DFT results

* orthorhombic Ba2NiZn (space group Amm2, #38): r2SCAN+rVV10 nearest neighbours (Ni–Zn) 2.44 Å, nearest neighbours (Ba–Ni) 3.12 Å, nearest neighbours (Ba–Zn) 3.28 Å
* tetragonal Cu2InAlTe4 (space group I-4, #82), self-trapped hole (STH): r2SCAN+rVV10 (remark: no self-trapped carrier was found) trapping energy 0.00 eV
* monoclinic V5Se4 (space group C2/m, #12), neutral Va(V) center, site 4i at 0.41 0 0.07, V-rich: r2SCAN meta-GGA defect formation energy 0.51 eV
* hexagonal TmCo3B2(0001) slab (space group P6/mmm, #191), top layer a half-occupied layer of Co, then TmB2: r2SCAN meta-GGA work function 4.09 eV
* (Ba0.75Sr0.25)2In2O5 (space group Ima2, #46), randomly mixed alloy: r2SCAN meta-GGA energy of formation -2.33 eV per atom
* spinel ZnAl2S4, S(Al) center, in the growth that favours it most: r2SCAN with HSE06 band edges formation energy with Fermi level in mid gap 2.53 eV
* 6H-ZnS (space group P63mc, #186), S(Zn) center, site 2a at 0 0 0: r2SCAN with HSE06 band edges transition level above valence band (+2/+1) 0.26 eV, transition level below conduction band (+2/+1) 3.14 eV, transition level above valence band (+1/0) 0.67 eV, transition level below conduction band (+1/0) 2.72 eV, transition level above valence band (0/-1) 1.96 eV, transition level below conduction band (0/-1) 1.43 eV
* rhombohedral Ca3(BO3)2 (space group R-3c, #167), N(O) center, in the growth that favours it most: r2SCAN with HSE06 band edges formation energy with Fermi level in mid gap 1.79 eV
* A15 Cr3Si(100) slab, top layer Cr2Si, then Cr and, on the other side, top layer Cr, then Cr2Si: r2SCAN meta-GGA mean surface energy 2.37 J/m², mean tensile surface stress averaged over directions -1.8 N/m
* tetragonal BeCN2 (space group I-42d, #122), Cu(Be) center: r2SCAN with HSE06 band edges unpaired electrons (charge +1) 2, unpaired electrons (charge 0) 1, unpaired electrons (charge -1) 0.00
* monoclinic Bi5Cu4S10(010) slab (space group C2/m, #12), top layer Bi5Cu4S10, then Bi5Cu4S10: r2SCAN meta-GGA surface energy 0.44 J/m²
* cubic CdZn3Se4 (space group P-43m, #215): r2SCAN meta-GGA energy of formation -0.81 eV per atom
* chalcopyrite BeSiAs2, As(i) center: r2SCAN with HSE06 band edges (remark: further charges may be stable) transition level above valence band (+1/-1) 0.92 eV, transition level below conduction band (+1/-1) 0.73 eV
* AgHgVO4 (space group C2), (10-1) surface, ending in O over O: r2SCAN meta-GGA theoretical gap at face 1.67 eV
* trigonal MgZnSe2 (space group P3m1, #156), Vac(Mg) center: r2SCAN+rVV10 with HSE06 band edges zero phonon line (electron capture at charge -1) 1.22 eV, relaxation energy (electron capture at charge -1) 0.37 eV, mean phonon energy (electron capture at charge -1) 27 meV, lower bound on the Huang Rhys factor (electron capture at charge -1) 13.8, classical barrier to nonradiative capture (electron capture at charge -1) 0.47 eV, emission peak if radiative (electron capture at charge -1) 0.84 eV
* wurtzite BeO, interstitial N (N(i)) diffusion, singly negative: RPA+ on r2SCAN's orbitals (remark: this method missed its lab check) migration barrier (in all three dimensions) 1.71 eV